DFT results

compound & symmetry & case & method & remark & result \\
\hline
wurtzite aluminum nitride & - & nitrogen antisite on the aluminum site (NAl), charge -1, spin 1/2, about Cs symmetry, nucleus: N with 2 N at 1.45 Å, part of the defect and with the most spin & HSE & - & isotropic ¹⁴N hyperfine coupling a 54.8 MHz; axial ¹⁴N hyperfine coupling b (A∥ = a + 2b) 37.5 MHz; quadrupole coupling eQVzz/h of ¹⁴N 4.58 MHz; field-gradient asymmetry η 0.55; net spin on the atom (in its Voronoi cell) 0.640 electrons; net s spin on the atom (in its PAW sphere) 0.027 electrons \\
sinoite (disilicon dinitride oxide) & - & complex of hydrogen in an interstitial position and a boron substitutional on silicon ($\mathrm{H_{i}}$–$\mathrm{B_{Si}}$), charge +1, spin 1/2, about C1 symmetry, nucleus: N with 1 B at 1.64 Å and 2 Si at 1.80 to 1.82 Å, with the most spin & PBEsol on HSE06 geometries & - & isotropic ¹⁴N hyperfine coupling a 12.9 MHz; axial ¹⁴N hyperfine coupling b (A∥ = a + 2b) 22.2 MHz; quadrupole coupling eQVzz/h of ¹⁴N 1.15 MHz; net spin on the atom (in its Voronoi cell) 0.469 electrons \\
beta-Si3N4 & P63/m & Ge on Si's site, charge -1, spin 1/2, about Cs symmetry, nucleus: N with 2 Si at 1.70 Å and 1 Ge at 1.88 Å, 1.88 Å from the atom with the most spin & r2SCAN on HSE06 geometries & this charge is never the stable one; in a test radical the isotropic part was over 25% off the all-electron value & isotropic ¹⁴N hyperfine coupling a 22.8 MHz; axial ¹⁴N hyperfine coupling b (A∥ = a + 2b) 1.43 MHz \\
wurtzite gallium nitride & P6$_3$mc, hexagonal & cobalt in an interstitial position ($\mathrm{Co_{i}}$), charge +1, spin 1, about C3v symmetry, nucleus: N with 4 Ga at 1.94 to 1.96 Å, 5.55 Å from the atom with the most spin, mean of 3 alike & HSE & - & isotropic ¹⁴N hyperfine coupling a 0.52 MHz; axial ¹⁴N hyperfine coupling b (A∥ = a + 2b) 0.09 MHz; quadrupole coupling eQVzz/h of ¹⁴N 0.07 MHz; net spin on the atom (in its Voronoi cell) 0.003 electrons; net p spin on the atom (in its PAW sphere) 0.002 electrons \\